Computed values

- InGaZnO4 (amorphous, low density, 5.53 g/cm³), Ga atom (bonded to 5 O at 1.82 to 2.13 Å), melt-quench model no. 6, without defects: HSE06 on r²SCAN geometries (remark: such values missed their lab check; a learned potential made the glass; the sign means little, as η is near 1) NQCC C_Q for Ga-71 -21.9 MHz